Compound  Space group  System  Functional  Formation energy [eV/atom]  measured
AgGa₇Si₈O₂₈  P1  -  r2SCAN  -2.41  -
Sr₈Sb₅Cl  I4̄  -  r²SCAN+rVV10  -1.45  -
GdSiBr  P3̄m1  -  r²SCAN+rVV10  -1.37  -
Ba3CaCr4(PO4)8  C2  -  r²SCAN+U  -2.66  -
PrTeI  Pmmn  -  HSE06+D3  -1.62  -
LiMn(CO₃)₂  P1̄  -  r²SCAN+U  -1.82  -
Hf₂CuAs  P2₁/m  -  r²SCAN+rVV10  -0.72  -
Y₂CuS  Cmcm  -  r2SCAN  -1.28  -
Zr₄Si₃Sb₅  P4̄2m  -  r2SCAN  -0.63  -
LiTi₇N₈  Pmmm  -  r2SCAN  -1.84  -
ordered Hg₀.₅Cd₀.₅Te₀.₅S₀.₅  Pmc2₁  -  r²SCAN+rVV10  -0.39  -
monoclinic silver carbonate  -  -  r²SCAN+rVV10  -0.87  formation enthalpy -506.14 kJ/mol, or -0.8743 eV/atom (298 K)
GdHgSn₂  P4/mmm  -  r2SCAN  -0.45  -
Pt₁₁AlGe₂₄  P2/m  -  r2SCAN  -0.28  -
Pd₈Zn₂Sb  C2/m  -  r2SCAN  -0.40  -
K2Ag4Se3  C2/m  -  r2SCAN  -0.63  -
InSbSe  P2₁/m  -  r²SCAN+rVV10  -0.41  -
Rb₂ZrSe₃  C2/c  -  r²SCAN+rVV10  -1.59  -
Hf2SiC  P63/mmc  no spin  r2SCAN  -0.85  -
SrMg₁₂Zn₂₃O₃₆  Cm  -  r²SCANh  -2.08  -
KVSi₂O₆  C2/c  -  r²SCAN+U  -2.84  -
Ga7Nb8BO32  Cm  -  r²SCANh  -2.56  -
Cu₄SnP₁₀  R3m  -  r2SCAN  -0.18  -
cubic aluminum phosphide  -  -  HSE06+D3  -0.68  formation enthalpy -166.5 kJ/mol, or -0.8628 eV/atom (single crystal, 298 K)